DFT results

At the DFT-LDA level, Ge₄SSeTe₂ [C2/m] (at 1 gigapascals) shows an atomic volume of 22.1 Å^3/atom.
At the DFT (PBEsol) level, ZrSi₃O₈ [C2/m] shows an atomic volume of 9.0 Å^3/atom.
According to DFT (PBEsol), gamma-Ge3N4 [Fd-3m] (+3% uniaxial strain along [001]) has an atomic volume of 10.1 Å^3/atom.
At the PET-OMat-S (machine-learned potential) level, In2GaAlN4 [Fmm2] shows an atomic volume of 13.5 Å^3/atom.